HSE06 gives Sc2AgF8 (#12) a theoretical E_gap of 0.00 eV. WC gives ReRh2 (Cmcm) (-2% biaxial strain in the (010) plane) a theoretical E_gap of 0.00 eV. DD-r²SCANH+SOC gives AlGaTe3 (P21/m) a theoretical E_gap of 1.47 eV. r²SCAN-L gives B3AlN3As (#6) a theoretical E_gap of 0.00 eV. r²SCAN gives CSe2 (#20) a theoretical E_gap of 1.00 eV. HSEsol predicts that ordered Zr0.5Ti0.5NbN2 (#47) has a theoretical E_gap of 0.00 eV. HSE06 gives RhPd (#123) (in the unit cell of RhNi) a theoretical E_gap of 0.00 eV. DD-r²SCANH predicts that KAgAcScSe4 (#10) has a theoretical E_gap of 2.52 eV.